Computed values

Within DFT (r2SCAN), N_O in a-InGaZnO4 (at an O site originally bonded to Zn at 1.91 Å, In at 2.09 Å, In at 2.18 Å, In at 2.27 Å) (remark: a learned potential made the glass; not checked against measurements, and a related check on crystals missed; one site in one model) is found to have an E(1+/1-) - E_VBM of 0.26 eV.